Task: estimate the r2SCAN meta-GGA result for a neutral indium-site vacancy (V_{In}) in tetragonal Zr2Cu2In in P42/mnm, #136 (under indium-rich conditions) (remark: ends as Cu on In's site beside a vacancy of Cu).
Answer: formation energy E_f 2.66 eV

Task: estimate the r2SCAN meta-GGA result for a neutral oxygen-site vacancy (V_{O}) in orthorhombic gadolinium molybdate (Wyckoff position 4c at (0.16, 0.16, 0.43), O-rich limit).
Answer: formation energy E_f 5.11 eV

Q: What does r2SCAN meta-GGA give for a neutral Pd vacancy in Mg6Ir2Pd in P-3m1 (Pd-rich)?
A: The formation energy E_f is 0.96 eV.

Task: estimate the r2SCAN meta-GGA result for a neutral oxygen-site vacancy (V_{O}) in monoclinic Ca4Ru2O9 in P21/c, #14 (Wyckoff 4e, x = 0.13, y = 0.04, z = 0.86, oxygen-rich growth conditions).
Answer: formation energy E_f 3.51 eV

Q: What does r2SCAN meta-GGA give for a neutral lutetium-site vacancy (V_{Lu}) in pyrochlore Lu2Ru2O7 (under lutetium-rich conditions)?
A: The formation energy E_f is 9.20 eV.

Task: estimate the r2SCAN+rVV10 result for a neutral magnesium-site vacancy (V_{Mg}) in tetragonal ordered Mg0.2Hg0.8S in I-4m2, #119 (under magnesium-rich conditions).
Answer: formation energy E_f 5.27 eV

Task: estimate the r2SCAN+U result for a neutral manganese-site vacancy (V_{Mn}) in orthorhombic Ca3Mn2O7 in Cmc21, #36 (under manganese-rich conditions).
Answer: formation energy E_f 9.52 eV

Q: What does r2SCAN meta-GGA give for a neutral calcium-site vacancy (V_{Ca}) in orthorhombic dicalcium germanate in Pnma, #62 (lattice site 4a (0 0 0), μ_Ca at the Ca-rich limit)?
A: The formation energy E_f is 10.38 eV.

Q: What does r2SCAN meta-GGA give for a neutral copper-site vacancy (V_{Cu}) in monoclinic TlCuPO4 in C2/c, #15 (under copper-rich conditions)?
A: The formation energy E_f is 3.37 eV.

Task: estimate the r2SCAN meta-GGA result for a neutral manganese-site vacancy (V_{Mn}) in Cu3Au-type MnPt3 (under manganese-rich conditions).
Answer: formation energy E_f 2.85 eV

Q: What does r2SCAN+rVV10 give for a neutral Te vacancy in AgGaTe2 in I-42d (Te-rich)?
A: The formation energy E_f is 2.42 eV.

Task: estimate the r2SCAN+rVV10 result for a neutral Al vacancy in Al2SbP in I-42d (Al-rich).
Answer: formation energy E_f 3.83 eV

Q: What does r2SCAN meta-GGA give for a neutral scandium-site vacancy (V_{Sc}) in Cu3Au-type ScPt3 (under scandium-rich conditions)?
A: The formation energy E_f is 5.47 eV.

Task: estimate the r2SCAN meta-GGA result for a neutral Nb vacancy in Nb2SnC MAX phase in P63/mmc (Nb-rich).
Answer: formation energy E_f 2.50 eV

Task: estimate the r2SCAN meta-GGA result for a neutral Ni vacancy in ZrNi2Si2 in I4/mmm (Ni-rich).
Answer: formation energy E_f 1.37 eV

Q: What does r2SCAN meta-GGA give for a neutral phosphorus-site vacancy (V_{P}) in triclinic SrBi6O4(PO4)4 in P-1, #2 (Wyckoff position 2i (0.35, 0.4, 0.26), P-rich limit)?
A: The formation energy E_f is 11.96 eV.

Q: What does r2SCAN meta-GGA give for a neutral oxygen-site vacancy (V_{O}) in tetragonal lanthanum copper oxytelluride in P4/nmm, #129 (under oxygen-rich conditions)?
A: The formation energy E_f is 6.61 eV.

Task: estimate the r2SCAN meta-GGA result for a neutral oxygen-site vacancy (V_{O}) in orthorhombic ordered Hf0.5Zr0.5O2 in Cmmm, #65 (under O-rich conditions, 4j site with fractional coordinates 0, 0.19, 0.5).
Answer: formation energy E_f 7.24 eV

Q: What does r2SCAN meta-GGA give for a neutral fluorine-site vacancy (V_{F}) in α-yttrium sulfide fluoride in P4/nmm, #129 (under fluorine-rich conditions)?
A: The formation energy E_f is 6.09 eV.

Q: What does r2SCAN meta-GGA give for a neutral Ca vacancy in CaPdBN in P4/nmm (Ca-rich)?
A: The formation energy E_f is 3.75 eV.

Task: estimate the r2SCAN meta-GGA result for a neutral holmium-site vacancy (V_{Ho}) in half-Heusler HoAuSn (under holmium-rich conditions).
Answer: formation energy E_f 3.69 eV

Task: estimate the r2SCAN meta-GGA result for a neutral Rb vacancy in RbCu4Se3 in P4/mmm (Rb-rich).
Answer: formation energy E_f 2.42 eV

Task: estimate the r2SCAN meta-GGA result for a neutral aluminum-site vacancy (V_{Al}) in cubic Y3Ni6Al2 in Im-3m, #229 (under aluminum-rich conditions).
Answer: formation energy E_f 2.72 eV

Task: estimate the r2SCAN meta-GGA result for a neutral lutetium-site vacancy (V_{Lu}) in tetragonal LuMn4Al8 in I4/mmm, #139 (under lutetium-rich conditions).
Answer: formation energy E_f 3.70 eV

Task: estimate the r2SCAN+rVV10 result for a neutral aluminum-site vacancy (V_{Al}) in tetragonal AgCd2AlSe4 in I-42m, #121 (under aluminum-rich conditions).
Answer: formation energy E_f 4.98 eV

Task: estimate the r2SCAN meta-GGA result for a neutral Y vacancy in YAl3O6 in C2/c (Y-rich).
Answer: formation energy E_f 14.71 eV

Task: estimate the r2SCAN meta-GGA result for a neutral N vacancy in Cu(NO3)2 in Pmn21 (site 2a at 0 0.78 0.47, N-rich).
Answer: formation energy E_f 2.25 eV

Task: estimate the r2SCAN+rVV10 result for a neutral indium-site vacancy (V_{In}) in hexagonal InMo3Se3 in P63/m, #176 (under indium-rich conditions).
Answer: formation energy E_f 0.06 eV

Q: What does r2SCAN+rVV10 give for a neutral palladium-site vacancy (V_{Pd}) in orthorhombic BaPdS2 in Cmcm, #63 (under palladium-rich conditions)?
A: The formation energy E_f is 1.47 eV.

Task: estimate the r2SCAN meta-GGA result for a neutral Ni vacancy in TiNiP in Pnma (Ni-rich).
Answer: formation energy E_f 1.12 eV

Q: What does r2SCAN meta-GGA give for a neutral cobalt-site vacancy (V_{Co}) in tetragonal Zr2Co2In in P4/mbm, #127 (under cobalt-rich conditions)?
A: The formation energy E_f is 0.81 eV.

Q: What does r2SCAN meta-GGA give for a neutral sulfur-site vacancy (V_{S}) in monoclinic Y2OS2 in P21/c, #14 (Wyckoff 4e, x = 0.42, y = 0.22, z = 0.47, sulfur-rich growth conditions)?
A: The formation energy E_f is 4.70 eV.